DFT-PBEsol run on tetragonal YNbO4 (I4_1/amd, No. 141) finished: Debye temperature from elastic constants = 413.4 K
DFT-PBEsol run on BaPdAgZn (R3m) finished: Debye temperature from elastic constants = 198.1 K
DFT-PBEsol run on hexagonal CsIrSe2 (P6_3/mmc, No. 194) finished: Debye temperature from elastic constants = 235.8 K
DFT-r2SCAN run on Hg2Cd3SSe4 (Imm2) finished: Debye temperature from elastic constants = 168.6 K